| Compound | Symmetry | Case | Theory | Remark | Energy of formation [eV] |
|---|---|---|---|---|---|
| tetragonal Ag2CuSn | P4/mmm, tetragonal | neutral antisite Cu on the Sn sublattice (Cu_Sn), 32-site supercell, all Δμ = 0 relative to the elemental phases | PET-MAD-S 1.6 (machine-learned potential) | - | 0.35 |
| LaGaSe2 | Pmn21 | neutral H interstitial, 32-atom cell, from the pure elements | HSE | doubtful: it includes the strain energy of another functional's geometry | 1.15 |
| orthorhombic SrIrIn6 | Pmma, orthorhombic | neutral Ir vacancy (V_Ir), 32-site supercell, all Δμ = 0 relative to the elemental phases | HSE | doubtful: it includes the strain energy of another functional's geometry | 1.71 |
| GeSi5 | R3 | neutral H interstitial, 48-atom cell, Si-rich | DFT-LDA | doubtful: it includes the strain energy of another functional's geometry | 1.20 |
| trigonal BeZn2Se2Te | P3m1, trigonal | neutral antisite Zn on the Te sublattice (Zn_Te), 24-site supercell, all Δμ = 0 relative to the elemental phases | GGA-PBEsol | - | 4.13 |
| tetragonal Zr2PdSb3 | P-4m2, tetragonal | neutral Pd vacancy (V_Pd), 24-site supercell, all Δμ = 0 relative to the elemental phases | HSE | doubtful: it includes the strain energy of another functional's geometry | 1.39 |
| cubic Hf4BN3 | Pm-3m, cubic | neutral Hf vacancy (V_Hf) (next to 6 N), 32-site supercell, all Δμ = 0 relative to the elemental phases | GGA-PBEsol | - | 3.21 |
| Ba3Zn4Ge2 | C2/m | neutral B interstitial, 27-atom cell, from the pure elements | r²SCAN | - | 1.86 |
| La4Ir3Cu | Pmm2 | neutral Cu-on-Ir antisite (site 2 of 3), 32-atom cell, from the pure elements | HSE | doubtful: it includes the strain energy of another functional's geometry | 0.74 |
| tetragonal W2GaSi3 | P4mm, tetragonal | neutral W vacancy (V_W) (next to 4 Ga and 6 Si), 24-site supercell, all Δμ = 0 relative to the elemental phases | DFT-LDA | doubtful: it includes the strain energy of another functional's geometry | 3.12 |
| tetragonal BeCdSe2 | I-42d, tetragonal | neutral Cd vacancy (V_Cd), 32-site supercell, all Δμ = 0 relative to the elemental phases | MACE-MPA-0 (machine-learned potential) | - | 1.76 |
| orthorhombic Ag2SnSe3 | Fdd2, orthorhombic | neutral Se vacancy (V_Se) (site 1 of 3), 24-site supercell, all Δμ = 0 relative to the elemental phases | r²SCAN | - | 1.72 |